crystal, system, method, remark, Gibbs energy of the reactant complex relative to the separated reactants (25 °C) [kJ/mol], "Gibbs energy of the first transition state relative to the separated reactants (Si-O forms, 25 °C) [kJ/mol]", "Gibbs energy of the intermediate relative to the separated reactants (adduct, 25 °C) [kJ/mol]", "Gibbs energy of the second transition state relative to the separated reactants (Si-O breaks, 25 °C) [kJ/mol]", Gibbs energy of the product complex relative to the separated reactants (25 °C) [kJ/mol]
aqueous cleavage of the Si-O bond of Si(OH)₃-OC₂H₅ (a cluster model of deposited SiO₂) by OH⁻, "1 M etchant, 3 more waters treated explicitly, associative channel", ωB97M-V/C-PCM//B3LYP-D4, this method missed its lab check, -12.0, 35.1, 12.8, 36.7, -11.9